DFT results

amorphous InGaZnO_x (In/Ga/Zn molar ratio 2/2/1), O atom (neighbours Ga at 1.92 Å (which has 4 O), In at 2.15 Å (6 O), In at 2.36 Å (6 O), In at 2.39 Å (6 O); 2.35 Å from the defect) at interstitial H (charge -1; as H on metal; nearest metals Ga at 1.5 Å, Ga at 2.5 Å, In at 2.6 Å, In at 3.0 Å and In at 3.1 Å) | LAK on r²SCAN geometries (remark: such values missed their lab check; a learned potential made the glass; usually not the lowest form at this charge; includes a lasting rearrangement of the glass) | quadrupole coupling C_Q of ¹⁷O 3.00 MHz | field-gradient asymmetry η 0.76